Computed values

1. single tungsten solute atom on a substitutional site 3.7 Å below the (100) surface of rhodium: r2SCAN+rVV10 on rescaled rev-vdW-DF2 geometries (remark: the same calculation in rev-vdW-DF2 missed its lab check on pure metals) substitution energy (W taken from solid W, Rh returned to solid Rh) -0.83 eV
2. H-terminated Si(100)-(2×1) (one H per dimer atom), band of the bend of SiH bonded to three Si (8 modes per cell) at the reacting site before the step Si-H* + SiCl4 → Si-SiCl3* + HCl, 1.2 nm² cell: DFT (PBEsol) (remark: not checked against measurements) infrared intensity (per cell, field normal to the surface) 0.6 km/mol
3. rutile (titanium dioxide), Mg_Ti, charge -1, spin 1/2, about Cs symmetry, nucleus: O with 3 Ti at 1.94 to 1.98 Å, 2.69 Å from the atom with the most spin, mean of 2 alike: hybrid DFT (HSE06) (remark: this charge is never the stable one) isotropic ¹⁷O hyperfine coupling a -3.67 MHz, axial ¹⁷O hyperfine coupling b (A∥ = a + 2b) -3.83 MHz, quadrupole coupling eQVzz/h of ¹⁷O 1.81 MHz, field-gradient asymmetry η 0.66, net spin on the atom (in its Voronoi cell) 0.020 electrons, net s spin on the atom (in its PAW sphere) 0.001 electrons
4. Pca2₁ Hf0.25Zr0.75O2 with 3.12% Sr on cation sites, compensated by vacancies on 1.56% of O sites, stress-free, one quasi-random Zr24Hf7SrO63 cell: DFT (PBEsol) mean static permittivity (at fixed strain) 25.6, static permittivity along the long axis a (at fixed strain) 22.2, static permittivity along b (at fixed strain) 27.3, static permittivity along the polar axis c (at fixed strain) 27.1
5. bare Ru(0001) slab, C atom (bonded to 3 H and C; one of 3 alike) of intact adsorbed tBuNH2, coverage 0.99 per nm²: r2SCAN ΔSCF on r2SCAN+rVV10 geometries (remark: not checked against measurements) core-level C 1s binding-energy shift (relative to C bonded to 3 H and C in gaseous tBuNH2, after adding the adsorbate-free surface's work function) -0.64 eV, initial-state part of the C 1s shift (relative to C bonded to 3 H and C in gaseous tBuNH2, after adding the adsorbate-free surface's work function) 1.77 eV, final-state (screening) part of the C 1s shift (relative to C bonded to 3 H and C in gaseous tBuNH2, after adding the adsorbate-free surface's work function) -2.41 eV
6. clean Mo(110) slab, etch step CH3F(g) → CH3 (on 3 Mo) + F (on 3 Mo) (CH3F breaking its C-F bond), 1.12 nm² cell: r2SCAN+rVV10 (remark: not checked against measurements; its electronic state is in doubt) adsorption energy before reaction (negative if bound) -0.46 eV
7. baddeleyite-type hafnia, (Sr_Hf–H_i) defect complex, net spin 1 μB at charge 0 and 0 μB at charge -1: HISS (remark: one charge is never the lowest (negative U); the host also self-traps holes; such barriers missed their lab check, and real ones can be far lower) classical capture barrier from the configuration-coordinate curves (hole capture at charge -1) 0.00 eV, Marcus capture barrier (hole capture at charge -1) 0.01 eV
8. Au_ad on the Se-terminated surface of free-standing monolayer WSSe (Janus 2H): hybrid DFT (HSE06) (remark: not checked against measurements) formation energy when neutral (from fcc Au) 2.53 eV
9. adsorbed methanol on the bare (110) surface of tantalum, coverage 0.81 per nm², reacted: split into CH3O (on Ta) and H (on Ta), 1 O-H bond opened: r2SCAN+rVV10 (remark: this method missed its lab check; other products may be lower) reactive adsorption energy from the gas (negative if exothermic) -3.76 eV
10. gaseous OsF⁺, quintet, cation of: osmium monofluoride: ωB97X-D3(BJ) zero-point energy 0.046 eV, harmonic wavenumber 743 cm-1
11. indium gallium zinc oxide (ZnInGaO4) [R3m], Si_In, ordered model, charge +1, no free-carrier scattering, averaged over directions: HSE06 (partly with r2SCAN force constants) + T-matrix and Boltzmann transport (remark: the same calculation in r2SCAN missed its lab check on dopants that give free carriers; the defect's scattering is probably a little low; the real, disordered material conducts heat much less well) threshold defect concentration (lowering the lattice thermal conductivity at 300 K by 10%) 8.1e+19 cm⁻³
12. Zr4CuP [P4/mcc], r2SCAN structure: HSE06 + Boltzmann transport with a constant relaxation time (remark: the same calculation in r2SCAN missed its lab check on Hall coefficients for a constant mean free path) ordinary weak-field Hall coefficient at 295 K (negative if electron-like) (field along a) 0.953 ×10⁻¹⁰ m³/C, ordinary weak-field Hall coefficient at 295 K (negative if electron-like) (field along c) 1.05 ×10⁻¹⁰ m³/C, ordinary weak-field Hall coefficient at 295 K (negative if electron-like) (averaged over directions) 0.984 ×10⁻¹⁰ m³/C